Calculated properties

| formula | space group | system | theory | remark | result |
|---|---|---|---|---|---|
| NaO6Pb2Y | P4/mmm, no. 123 | under 4 GPa pressure | DFT-PBEsol | - | unit cell dimension a 4.063 angstrom; c 8.536 angstrom; theoretical density 7.332 g/cm^3; average nearest-neighbor distance ⟨d_NN⟩ 2.234 angstrom; mean distance d_avg of the 6 nearest atoms from the Pb site 2.112 angstrom |
| ordered Bi2S1.5Te1.5 | - | two-dimensional structure | DFT-PBE | doubtful | directionally averaged hole effective mass (harmonic mean) 0.772 m0 |